Simulation summary

low-density amorphous InGaZnO₄ (5.24 g/cm³), O atom (bonded to 3 In and 1 Zn; 3.81 Å from the defect) at interstitial H (charge +1; as a hydroxyl; nearest metals In at 2.8 Å, Zn at 2.9 Å, In at 3.0 Å, Zn at 3.0 Å and In at 3.1 Å) | HSE06 on r2SCAN geometries (remark: such values missed their lab check; a learned potential made the glass; includes a lasting rearrangement of the glass) | quadrupole coupling C_Q of ¹⁷O -2.91 MHz